{"compound": "subsurface interstitial H under the Pt(111) surface", "system": "the most weakly bound atom of an adsorbed layer of 10.6 H atoms/nm² (5 per cell), with the others left on the surface, most stable site 2.15 to 4.3 Å deep", "method": "BEEF-vdW on rescaled rev-vdW-DF2 geometries", "remark": "the same calculation in rev-vdW-DF2 missed its lab check on pure metals", "energy relative to adsorbed H [eV]": 0.82}
{"compound": "sub-surface interstitial H below Co(0001) in its ferromagnetic state", "system": "H coverage 14.7 atoms/nm² (7 per cell), most weakly bound atom at its most stable site 2.15–4.3 Å below the surface, the rest staying adsorbed", "method": "BEEF-vdW on rescaled rev-vdW-DF2 geometries", "remark": "the same calculation in rev-vdW-DF2 missed its lab check on pure metals", "energy relative to adsorbed H [eV]": 0.51}
{"compound": "subsurface interstitial H under the Pd(111) surface", "system": "the most weakly bound atom of an adsorbed layer of 15.1 H atoms/nm² (9 per cell), with the others left on the surface, most stable site 2.15 to 4.3 Å deep", "method": "BEEF-vdW on rescaled rev-vdW-DF2 geometries", "remark": "the same calculation in rev-vdW-DF2 missed its lab check on pure metals", "energy relative to adsorbed H [eV]": 0.30}